| Crystal | Case | Method | Remark | Isotropic ¹³C hyperfine coupling a [MHz] | Axial ¹³C hyperfine coupling b (A∥ = a + 2b) [MHz] |
|---|---|---|---|---|---|
| 4H-SiC | complex of a substitutional N impurity at the C site and a substitutional S impurity at the C site, 4H polytype, charge 0, spin 1/2, on the hexagonal site of C and the quasi-cubic site of C, about Cs symmetry, nucleus: C with 4 Si at 1.88 to 1.89 Å, 3.56 Å from the atom with the most spin, mean of 2 alike | r2SCAN on HSE06 geometries | probably depends on the cell's size; in a test radical the isotropic part was over 25% off the all-electron value | 26.4 | 0.25 |
| diamond (C) | complex of substitutional S and the vacancy, charge -1, spin 1/2, about D3d symmetry, nucleus: C with 3 C at 1.52 to 1.55 Å and 1 S at 1.97 Å, 1.97 Å from the atom with the most spin, mean of 6 alike | r2SCAN on HSE06 geometries | in a test radical the isotropic part was over 25% off the all-electron value | 52.2 | 9.16 |